First-principles data

[DFT-r2SCAN] fcc-Cu(001)/hcp-Ru(10-10) heterointerface, listed bottom to top, common cell with 11:6 surface unit cells, peak strain 1.8%, successive crystals' close-packed directions rotated 18° (remark: this method missed its lab check; an idealized interface): work of adhesion between lower Cu and upper Ru = 3.38 J/m²
[DFT-PBEsol] bcc Mo/fcc Rh heterointerface with Mo(110) ∥ Rh(111) as the contact planes, listed bottom to top, common cell with 5:6 surface unit cells, peak strain 2.2%, successive crystals' close-packed directions rotated 19° (remark: the same calculation in r2SCAN missed its lab check; an idealized interface): work of adhesion between lower Mo and upper Rh = 5.08 J/m²
[DFT-r2SCAN] Cu(111)/Ir(111) interface between fcc Cu and fcc Ir, listed bottom to top, common cell with 16:13 surface unit cells, peak strain 1.6%, successive crystals' close-packed directions rotated 14° (remark: this method missed its lab check; an idealized interface): work of adhesion between lower Cu and upper Ir = 3.55 J/m²
[RPBE] C54 TiSi2(001) / 3 atomic planes of N-terminated rock-salt TiN(111) / bcc Mo(110) junction, layers given bottom to top with 7, 18 and 20 surface cells, strained no more than 3.1%, close-packed directions each rotated from the preceding crystal's by 15° then 0°, cell chosen with a < b < c (remark: the same calculation in r2SCAN missed its lab check; an idealized interface): work of adhesion (between the lower TiSi2 and the TiN) = 2.04 J/m², Wa of the upper Mo/TiN interface = 3.71 J/m²
[DFT-PBEsol] junction of face-centered cubic rhodium (111) with Ru2Al3(110) in the Os2Al3 structure, listed bottom to top, common cell with 15:3 surface unit cells, peak strain 1.5%, successive crystals' close-packed directions rotated 25° (remark: the same calculation in r2SCAN missed its lab check; an idealized interface): work of adhesion of Ru2Al3 on Rh = 4.22 J/m²
[DFT-PBEsol] the hcp Ru(0001) / CsCl-type RhAl(110) junction, listed from the bottom up, matched at 15:8 surface cells, strained by up to 1.9%, close-packed rows parallel (remark: the same calculation in r2SCAN missed its lab check; an idealized interface): work of adhesion of RhAl on Ru = 4.26 J/m²
[DFT-r2SCAN] the bcc W(110) / 2 atomic planes of hcp Ti(0001) / bcc W(110) junction, listed from the bottom up, matched at 15:14:15 surface cells, strained by up to 1.3%, close-packed rows parallel (remark: this method missed its lab check; an idealized interface; a layer is distorted or partly rebuilt): Dupré work of adhesion of the Ti/upper W interface = 5.16 J/m²
[DFT-r2SCAN] CsCl-type RuAl(110) / C11b MoSi2(110) junction, listed bottom to top, common cell with 11:8 surface unit cells, peak strain 2.1%, successive crystals' close-packed directions rotated 13° (remark: this method missed its lab check; an idealized interface; it has moments that may be an artifact): work of adhesion (WoA) at the bottom RuAl/top MoSi2 interface = 3.69 J/m²
[DFT-PBEsol] the fcc Cu(111) / L12 Al3Li(111) junction, listed from the bottom up, matched at 19:4 surface cells, strained by up to 1.3%, each crystal's close-packed rows turned from the last one's by 23° (remark: the same calculation in r2SCAN missed its lab check; an idealized interface; a layer is distorted or partly rebuilt): work of adhesion of Al3Li on Cu = 2.52 J/m²
[RPBE] hcp Ru(0001) / 2 atomic planes of bcc Ta(110) / hcp Ru(0001) junction, bottom layer first, near-coincidence cell with 11, 9 and 11 surface unit cells, strain no more than 0.1%, twist angles between neighbouring crystals' close-packed directions θ1 = 5°, θ2 = 5° (remark: the same calculation in r2SCAN missed its lab check; an idealized interface): Dupré work of adhesion of the Ta/upper Ru interface = 4.68 J/m²
[RPBE+D4] coincidence interface of Rh(111) with two sheets of graphene, 13:16 coincidence cell, 13.9° rotation, graphene strained -1.6% and -1.6% (remark: the same calculation in r2SCAN missed its lab check; an idealized interface; its dispersion energy is unsure): work of adhesion of the interface = 1.00 J/m²
[RPBE] coincidence interface of Si-terminated CoSi2(111) with N-terminated wurtzite AlN(000-1), periodic interface cell with 9:13 surface cells, 13.9° between the lattices, AlN strain 0.7% × 0.7% (remark: the same calculation in r2SCAN missed its lab check; an idealized interface; depends a little on the partner's thickness): work of adhesion of the interface = 2.67 J/m²
[DFT-r2SCAN] fcc-Cu(111)/bcc-Mo(110)/fcc-Cu(111) double interface enclosing 7 atomic planes of Mo, layers given from bottom to top, coincidence supercell of 10:8:10 surface cells, strain ≤ 1.1%, close-packed directions rotated by 6° then 6° from one crystal to the next, both leads in the same orientation (remark: this method missed its lab check; an idealized interface): Dupré work of adhesion of the Mo/upper Cu interface = 3.59 J/m²
[DFT-PBEsol] bcc Ta(110) / bcc Mo(110) junction, ordered bottom → top, strained ≤2.4%, close-packed directions in parallel (remark: the same calculation in r2SCAN missed its lab check; an idealized interface): work of adhesion between lower Ta and upper Mo = 6.17 J/m²
[DFT-r2SCAN] junction of face-centered cubic copper (111) with NiAl(110) in the CsCl structure, listed bottom to top, common cell with 20:9 surface unit cells, peak strain 2%, successive crystals' close-packed directions rotated 14° (remark: this method missed its lab check; an idealized interface): work of adhesion of NiAl on Cu = 2.78 J/m²
[RPBE] fcc Al(111) / Al-terminated θ-CuAl2(110) junction, bottom → top, 3:1 surface cells, ε_max = 1%, close-packed rows ∥ (remark: the same calculation in r2SCAN missed its lab check; an idealized interface): work of adhesion of CuAl2 on Al = 1.41 J/m²
[r2SCAN+rVV10] coincidence interface of Ru(0001) with N-terminated WC-type TaN(0001), periodic interface cell with 16:13 surface cells, 13.9° between the lattices, TaN strain 2.2% × 2.2% (remark: the same calculation in r2SCAN missed its lab check; an idealized interface; the parted face is only metastable): work of adhesion of the interface = 3.82 J/m²
[DFT-PBEsol] the C11b MoSi2(110) / 2 atomic planes of rock-salt TiN(001) / C11b MoSi2(110) junction, listed from the bottom up, matched at 6:12:6 surface cells, strained by up to 2.5%, each crystal's close-packed rows turned from the last one's by 3° then 3° (remark: the same calculation in r2SCAN missed its lab check; an idealized interface): W_adh of the upper MoSi2 on TiN = 1.55 J/m²
[RPBE] hcp Ru(0001) / 6 atomic planes of Ta-terminated anti-CdI2-type Ta2N(0001) / hcp Ru(0001) junction, bottom layer first, near-coincidence cell with 9, 7 and 9 surface unit cells, strain no more than 0.2%, twist angles between neighbouring crystals' close-packed directions θ1 = 19°, θ2 = 19° (remark: the same calculation in r2SCAN missed its lab check; an idealized interface): Wa of the upper Ru/Ta2N interface = 4.79 J/m²
[RPBE] CsCl-type RuSi(110) / 4 atomic planes of hcp Ru(0001) / CsCl-type RuSi(110) junction, bottom-up, matched 8:15:8 in-plane cells, ≤ 1.1% lattice strain, aligned close-packed directions (remark: the same calculation in r2SCAN missed its lab check; an idealized interface): Wa(Ru/top RuSi) = 3.37 J/m²
[RPBE] bcc Mo(001) / Si-terminated fluorite CoSi2(001) junction, listed bottom to top, common cell with 13:9 surface unit cells, peak strain 0.4%, successive crystals' close-packed directions rotated 34° (remark: the same calculation in r2SCAN missed its lab check; an idealized interface): work of adhesion of CoSi2 on Mo = 3.78 J/m²
[RPBE] all-(111) fcc Cu/rock-salt TaN/fcc Cu junction with 7 atomic planes of N-terminated TaN, layers given from bottom to top, coincidence supercell of 13:9:13 surface cells, strain ≤ 1.5%, close-packed directions rotated by 14° then 14° from one crystal to the next, both leads in the same orientation (remark: the same calculation in r2SCAN missed its lab check; an idealized interface; a layer is distorted or partly rebuilt): Wa of the upper Cu/TaN interface = 0.30 J/m²
[DFT-r2SCAN] hcp Ru(0001)/MnP-type PtSi(010) interface, listed bottom to top, common cell with 16:3 surface unit cells, peak strain 2.5%, successive crystals' close-packed directions rotated 8° (remark: this method missed its lab check; an idealized interface; a lower structure may exist): work of adhesion of PtSi on Ru = 3.51 J/m²
[DFT-PBEsol] the fcc Cu(111) / Ti-terminated C49 TiSi2(010) junction, listed from the bottom up, matched at 16:7 surface cells, strained by up to 0.5%, close-packed rows parallel (remark: the same calculation in r2SCAN missed its lab check; an idealized interface): work of adhesion of TiSi2 on Cu = 2.82 J/m²
[rev-vdW-DF2] bcc Mo(110) / one sheet of graphene / CsCl-type NiAl(110) junction, listed from the bottom up, matched at 19:26:12 surface cells, strained by up to 2.5%, each crystal's close-packed rows turned from the last one's by 5° then 8°, taking the sheet's zigzag rows (remark: the same calculation in r2SCAN missed its lab check; an idealized interface): work of adhesion (between the lower Mo and the graphene) = 1.16 J/m², work of adhesion (between the graphene and the upper NiAl) = 0.46 J/m²
[DFT-r2SCAN] the B20 CoSi(001) / 4 atomic planes of rock-salt TiN(001) / B20 CoSi(001) junction, listed from the bottom up, matched at 1:2:1 surface cells, strained by up to 2.4%, each crystal's close-packed rows turned from the last one's by 23° then 23° (remark: this method missed its lab check; an idealized interface): W_adh of the upper CoSi on TiN = 2.04 J/m²
[DFT-r2SCAN] L12 Al3Sc(111) / 4 atomic planes of W2N (fcc metal with ordered N in half of its octahedral holes)(001) / L12 Al3Sc(111) junction, listed from the bottom up, matched at 3:5:3 surface cells, strained by up to 3.1%, close-packed rows parallel, the two leads twinned (remark: this method missed its lab check; an idealized interface): W_adh of the upper Al3Sc on W2N = 2.73 J/m²
[RPBE] Rh(111)/Ir(111) interface between fcc Rh and fcc Ir, the lowest in energy of 3 small samples, listed from the bottom up, strained by up to 0.6%, close-packed rows parallel, with about 50% of the atoms exchanged at random between the two interfacial planes (remark: the same calculation in r2SCAN missed its lab check; the mixing is imposed, and needn't be stable): work of adhesion Wad of the Rh (lower)/Ir (upper) interface, including the energy of unmixing = 4.05 J/m²
[DFT-r2SCAN] the bcc Mo(110) / MnP-type PdSi(010) junction, listed from the bottom up, matched at 15:3 surface cells, strained by up to 2.6%, each crystal's close-packed rows turned from the last one's by 2° (remark: this method missed its lab check; an idealized interface): work of adhesion of PdSi on Mo = 3.52 J/m²
[DFT-PBEsol] the fcc Ir(111) / 1 atomic plane of bcc Ta(110) / fcc Ir(111) junction, listed from the bottom up, matched at 6:5:6 surface cells, strained by up to 0.9%, each crystal's close-packed rows turned from the last one's by 19° then 19°, the two leads aligned (remark: the same calculation in r2SCAN missed its lab check; an idealized interface): Dupré work of adhesion of the Ta/upper Ir interface = 6.13 J/m²
[DFT-r2SCAN] Pd3Si-terminated Fe2P-type Pd2Si(0001) / 7 atomic planes of N-terminated rock-salt TiN(111) / Pd3Si-terminated Fe2P-type Pd2Si(0001) junction, stack listed bottom to top, 3:13:3 surface unit cells, maximum strain 2.6%, twist between close-packed rows of successive crystals 7° then 7°, leads twinned (remark: this method missed its lab check; an idealized interface): W_adh of the upper Pd2Si on TiN = 1.40 J/m²
[DFT-r2SCAN] coincidence interface of Mo(110) with Ru(0001), 15:16 lattice match, 24.7° rotation, strains of 3% and 0.9% in Ru (remark: this method missed its lab check; an idealized interface): work of adhesion of the interface = 4.95 J/m²